Computed values

[MACE-MPA-0 (machine-learned potential)] BaMgPt2Ga2 [No. 12]: volume = 22 Å³ per atom
[DFT-PBEsol] HgZn3S4 [No. 38]: bulk modulus = 72 GPa
[DFT-r2SCAN] Ca2PbBr6, neutral Br vacancy (next to 1 Ca and 2 Pb) in a sheet, 27-atom cell: net spin moment of the cell = 1 μB, largest spin moment on one atom = 0.185 μB
[DFT-r2SCAN] Hf11ZrFe2Ni2 [No. 38] (remark: doubtful: it includes the strain energy of another functional's geometry): energy of mixing from Hf6FeNi and Zr6FeNi in the I4/mmm structure = -1.68 meV/atom
[PBEsol+DMFT] VSn2NbS8 [P2/m], Te substituting for S (site 2 of 4), 1 in 16: largest lasting moment of a d shell in the paramagnet = 1.820 μB, largest instantaneous moment of a d shell = 2.315 μB
[r²SCAN+SOC] Ba2Bi2S5(100) [No. 12], 11.8 Å thin film: computed band gap = 0.9 eV
[r²SCAN+rVV10] NaY2AgSe4 [No. 10], neutral Na vacancy, 32-atom supercell, referenced to the pure elements: formation energy = 3.3 eV
[DFT-HSE06] Fe2GaAl [Fm-3m], neutral Fe vacancy, 32-atom cell (remark: doubtful: the run may have ended in a false, metastable or unconverged electronic or spin state): density of states within about 0.4 eV of the Fermi level = 0.286 states/eV per atom, spin polarisation near the Fermi level = -25.62 %, net spin moment of the cell = 34.54 μB, largest spin moment on one atom = 3.079 μB
[DFT-PBEsol] Ca3Pt2Ga9 [No. 12], Ta substitutional on Ca (16-fold site), 1 out of 6: substitution energy = 3.1 eV
[r²SCAN+D3(BJ)] SrAgZnSi2(100) [No. 119], 6.4 Å thin film: work function = 3.8 eV
[DFT-r2SCAN] TiMoMn4 [No. 216], Cu substitutional on Mn, 1 out of 16: lattice constant a = 6.656 Å, mean distance from the doped site to its 6 nearest neighbours = 2.405 Å, change in volume per atom = 0.362 %
[DFT-PBEsol] La2Cu2O5 [No. 8], N substitutional on O (5-fold site), 1 out of 20: lattice constant a = 7.644 Å, lattice constant b = 15.90 Å, lattice constant c = 5.326 Å, mean distance from the doped site to its nearest neighbour = 1.842 Å, change in volume per atom = 0.278 %
[MACE-MPA-0 (machine-learned potential)] Fe5Al [C2/m], Ni substituting for Fe (next to 8 Fe), 1 in 20: substitution energy = 0.3 eV
[DFT-PBEsol] NaCuC2 [P4/mmm], (110) surface, 10.5 Å film: electron affinity = 4.0 eV
[DD-PBE0] RaHN [No. 107], neutral Ra vacancy, 24-site supercell (remark: doubtful: the moment doesn't fit the electron count, so bands are partly filled on this k-mesh): computed widest gap near the Fermi level = 1.678 eV, computed gap between filled and empty levels = 0.000 eV, net spin moment of the cell = 0.999 μB, largest spin moment on one atom = 0.307 μB
[DFT-HSE06] Zr2N2O(100) [No. 139], 10.0 Å thin film: computed band gap = 3.1 eV
[HISS] HfZr12Zn3 [No. 123]: density of states within about 0.4 eV of the Fermi level = 0.759 states/eV per atom
[r²SCAN+D3(BJ)-ATM] TiCu7Al5 [C2]: density of states within about 0.4 eV of the Fermi level = 0.334 states/eV per atom
[r²SCAN+D3(BJ)] vanadium ditelluride [No. 160], ultrathin sheet, N = 2 layers: cleavage energy = 0.4 J/m²
[DFT-HSE06] HfNb2P [No. 63]: computed band gap = 0.0 eV
[DFT-PBEsol] BaSb2B2O7 [No. 155]: bulk modulus = 82 GPa
[DFT-r2SCAN] Ca2AgIn8 [No. 123], neutral In vacancy (site 2 of 3), 33-atom supercell, referenced to the pure elements: formation energy = 0.9 eV
[DFT-HSE06] CaMgCu2P2(11-20) [No. 164], 7.9 Å thin film (remark: doubtful: it includes the strain energy of another functional's geometry): surface energy = 0.9 J/m²
[mTASK] CrPS3Te [No. 12], ultrathin sheet, 1-layer: ionization potential = 6.1 eV
[r²SCAN+D3(BJ)] Ir2O2F3(001) [No. 15], 10.8 Å thin film: density of states within about 0.2 eV of the Fermi level = 0.423 states/eV per atom
[BEEF-vdW] Ca3ZnAl3Ge2(10-10) [No. 189], 18.1 Å thin film: work function = 3.1 eV
[DFT-HSE06] delta′-dititanium nitride, Sr substitutional on Ti, 1 out of 20: substitution energy = 4.8 eV
[PET-OMAD-S (machine-learned potential)] Ca2AuZn4Si3 [P-4m2], neutral Au interstitial, 30-atom cell, from the pure elements: formation energy = 1.1 eV
[r²SCAN+SOC] Ta7Ir6(10-11) [No. 166], 13.4 Å thin film: computed band gap = 0.0 eV
[optB88-vdW] W6Ag [R-3]: density of states within about 0.2 eV of the Fermi level = 0.576 states/eV per atom
[DFT (LDA)] YNiB4 [No. 139], neutral Y vacancy (site 2 of 2), 24-site supercell: density of states within about 0.4 eV of the Fermi level = 0.262 states/eV per atom
[DFT-PBEsol] La2Ru2Al [No. 71]: lowest optical phonon at the zone centre (negative if imaginary) = 66.33 cm⁻¹